We ran r²SCAN+rVV10 shifted to the HSE06 gap on SrCl₂·6H₂O (P321) and found that its energy at which direct absorption first reaches 1 per micrometre is 6.59 eV, its calculated energy difference ΔE (absorption onset minus band gap) is 0.09 eV, its energy at which direct absorption first reaches 10 per micrometre is 7.44 eV, its α_direct at λ = 589 nm is 0.00 per μm and its ideal solar conversion efficiency of a 0.5 micron thick PV cell without phonon-assisted absorption is 0.0 %. We ran r2SCAN meta-GGA on Ni5Zn2Ge (I4/mmm) and found that its G-modulus is 72.1 GPa, its Young's modulus (Y) is 192 GPa, its Poisson's ratio ν is 0.33, its crystallographic density D_x is 9.11 g/cm³, its bulk modulus (K) is 188 GPa and its universal anisotropy index A^U is 1.5. When ordered Sr₀.₅Ca₀.₅F₂ (R-3m) is calculated with r²SCAN shifted to the HSE06 gap, the n_∞ is 1.46, the high-frequency dielectric constant is 2.14, the optical constant n at 589 nm is 1.47, the birefringence Δn at long wavelengths is 0.001, the birefringence Δn at 589 nm is 0.001 and the V_d is 110. We ran r2SCAN meta-GGA on ZrV (P4/nmm) and found that its imaginary part of the interband dielectric function at 0.5 eV is 53, its imaginary part of the interband dielectric function at 0.75 eV is 46, its imaginary part of the interband dielectric function at 1 eV is 42, its imaginary part of the interband dielectric function at 1.25 eV is 37, its imaginary part of the interband dielectric function at 1.5 eV is 26 and its imaginary part of the interband dielectric function at 2 eV is 24. When C₂₉H₂₀CoN₂O₃P (C2) is calculated with r²SCAN+rVV10, the average Bader charge of N is -1.40 e, the average Bader charge of H is 0.07 e, the average Bader charge of Co is 0.78 e, the average Bader charge of C is 0.05 e, the average Bader charge of P is 2.82 e and the average Bader charge of O is -1.21 e. We ran r2SCAN meta-GGA on Sr₂AlSn₃ (Cm) and found that its imaginary part of the interband dielectric function at 3 eV is 16 and its imaginary part of the interband dielectric function at 5 eV is 4.6. We ran r2SCAN meta-GGA on LaIr₃Pd₂ (P6/mmm) and found that its atomic volume is 17.8 A^3/atom. When Cs2CeSnS4 (P2/m) is calculated with r²SCAN+rVV10, the V_zz at the Sn nucleus is 1.30 ×10²¹ V/m² and the EFG asymmetry (Sn) is 0.70. When NiAu₂Sn₂ (I4₁/amd) is calculated with r2SCAN meta-GGA, the N(E_F) including spin-orbit coupling is 0.41 per eV per atom. We ran r2SCAN meta-GGA on La₂Au₃Ge (Pmm2) and found that its V_zz at the Ge nucleus is 3.84 ×10²¹ V/m², its EFG asymmetry (Ge) is 0.61, its Ge quadrupolar coupling magnitude is 18.2 MHz and its frequency of the uppermost Ge NQR line is 2.94 MHz. We ran r2SCAN meta-GGA on Li₄Si₂H (Cmmm) and found that its G-modulus is 43.1 GPa, its Young's modulus (Y) is 96.9 GPa, its Poisson's ratio ν is 0.12, its crystallographic density D_x is 1.55 g/cm³, its bulk modulus (K) is 41.4 GPa and its universal anisotropy index A^U is 0.35. When hexagonal magnesium boron nitride is calculated with r²SCAN shifted to the HSE06 gap, the index of refraction at 589 nm for light polarized perpendicular to the c-axis is 1.90 and the index of refraction for c-polarized light (589 nm) is 2.15. When La₅Pt₂In (I4/mcm) is calculated with r2SCAN meta-GGA, the G-modulus is 12.7 GPa, the Young's modulus (Y) is 34.9 GPa, the Poisson's ratio ν is 0.38, the crystallographic density D_x is 8.28 g/cm³, the bulk modulus (K) is 47.7 GPa and the universal anisotropy index A^U is 1.0. We ran r²SCAN+rVV10 on NbS₄ (C2/c) and found that its second-order elastic constant C11 is 86.8 GPa, its second-order elastic constant C12 is 11.1 GPa, its second-order elastic constant C13 is 34.3 GPa, its second-order elastic constant C22 is 26.4 GPa, its second-order elastic constant C23 is 8.9 GPa and its second-order elastic constant C33 is 36.5 GPa. When Cd₃Se₂S (Cc) is calculated with r²SCAN+rVV10, the V_zz at the S nucleus is 0.48 ×10²¹ V/m², the EFG asymmetry (S) is 0.31, the S quadrupolar coupling magnitude is 0.797 MHz and the frequency of the uppermost S NQR line is 0.405 MHz. We ran r²SCAN+U+rVV10 on BaMnO2I (Cmcm) and found that its largest spin magnetic moment in an atom-centered sphere is 3.24 μB.